Ga-As bond breaking by H₂SO₄(aq) in GaAs modeled as a Ga(OH)₂(H₂O)-AsH₂ cluster, pathway with the new ligand coordinating to the metal first, 3 additional explicit waters, preformed etchant complex at 1 mol/L / ωB97M-V/C-PCM//B3LYP-D4 (remark: this method missed its lab check; the change with temperature is unreliable; the metal has fewer neighbors than in many solids, so may react far more easily than its film; the metal may hold too few waters; ωB97M-V's barriers on metals are below measured ones) / lg(k/s⁻¹) per bond from Eyring theory at 80 °C and c(preassociated etchant) = 1 mol/L -0.1 / lg(k/s⁻¹) per bond from Eyring theory at 160 °C and c(preassociated etchant) = 1 mol/L 2.3